{"formula": "Mn2SnSiO6", "sg": "Pnma", "xc": "the learned potential PET-OMATPES, at its own relaxed structure and not DFT's", "volume V after geometry optimisation with a machine-learned force field [Å^3/atom]": 12.02, "formation energy from a machine learning potential at its own optimized geometries [eV/atom]": -2.198, "machine-learned force field energy above the hull of competing phases at MLFF-optimised geometries [meV/atom]": 65}